| formula | case | theory | remark | mean travel of the anions relative to the cations [Å] | effective charge of an anion over its travel [e] |
|---|---|---|---|---|---|
| polar Pca2₁ phase of Hf₀.₅Zr₀.₅O₂ with 12.5 cat.% Ti | (111) film, -2% biaxial strain, Hf₁₄Zr₁₄Ti₄O₆₄ SQS cell, homogeneous polarization switching via the tetragonal phase | r²SCAN+rVV10 | the tetragonal structure is distorted | 0.599 | -1.98 |
| Be-Hf co-doped wurtzite GaN with 16.7% Be and 16.7% Hf on the cation sites | unstressed, one Ga₃₂Be₈Hf₈N₄₈ SQS, uniform polarity inversion across the flat-layer hexagonal state | r²SCAN+rVV10 | - | 1.187 | -2.96 |
| Cd-substituted wurtzite ZnO (25% cation-site substitution) | (0001) film, -2% biaxial strain, Zn₃₆Cd₁₂O₄₈ SQS cell, homogeneous polarization switching via the h-BN-like structure | r²SCAN+rVV10 | - | 1.405 | -1.95 |
| Hf₀.₇₅Zr₀.₂₅O₂ (polar orthorhombic Pca2₁) doped with Sc on 6.25% of the cation sublattice and charge-balanced by vacancies on 1.56% of O sites | fully relaxed, one Hf₂₃Zr₇Sc₂O₆₃ SQS, uniform shift-across (SA) switching path through Pbcm, O passing through the cation planes | r²SCAN+rVV10 | - | 0.702 | -2.03 |
| Pca2₁ Hf₀.₅Zr₀.₅O₂ with 12.5% Ta on cation sites and 6.25% N on anion sites | fully relaxed, one Hf₁₄Zr₁₄Ta₄O₆₀N₄ SQS, uniform shift-across (SA) switching path through Pbcm, O passing through the cation planes | r²SCAN+rVV10 | - | 0.687 | -2.03 |
| polar orthorhombic (Pca21) ZrO2 with Lu on 6.25% of the cation sites and compensating vacancies on 1.56% of the O sites | (001) film at -2% biaxial strain, one quasi-random Zr30Lu2O63 cell, uniform polarization reversal with oxygen crossing the cation planes, through Pbcm | r²SCAN+rVV10 | - | 0.704 | -1.95 |
| polar Pca2₁ phase of HfO₂ with 6.25 cat.% Sn | (001) film, 0% biaxial strain, Hf₃₀Sn₂O₆₄ SQS cell, homogeneous polarization switching via the tetragonal phase | r²SCAN+rVV10 | - | 0.561 | -1.94 |
| polar Pca2₁ phase of ZrO₂ with 6.25 cat.% Sn | (001) film, 0% biaxial strain, Zr₃₀Sn₂O₆₄ SQS cell, homogeneous polarization switching via the tetragonal phase | r²SCAN+rVV10 | - | 0.559 | -1.96 |
| ZrO₂ (polar orthorhombic Pca2₁) doped with Zn on 3.12% of the cation sublattice and charge-balanced by vacancies on 1.56% of O sites | (111) film, -2% biaxial strain, Zr₃₁ZnO₆₃ SQS cell, homogeneous polarization switching via the tetragonal phase | r²SCAN+rVV10 | - | 0.556 | -1.98 |
| polar Pca2₁ HfO₂ with cation-site fractions of 3.12% Mg and 6.25% Ta | zero stress, one Hf₂₉Ta₂MgO₆₄ SQS supercell, coherent switching path through the t-phase | r²SCAN+rVV10 | - | 0.567 | -1.96 |
| orthorhombic Pca2₁ Hf₀.₅Zr₀.₅O₂ | ε = -3% (biaxial), (101) film, Hf₁₆Zr₁₆O₆₄ SQS supercell, uniform P reversal, oxygen moving across the cation planes via a Pbcm structure | r²SCAN+rVV10 | - | 0.650 | -2.02 |
| Pca2₁ ZrO₂ with 3.12% Y on cation sites and 1.56% Cl on anion sites | stress-free cell, one SQS of composition Zr₃₁YO₆₃Cl, uniform +P to -P reversal, polar ↔ spacer layers | r²SCAN+rVV10 | - | 0.550 | -1.93 |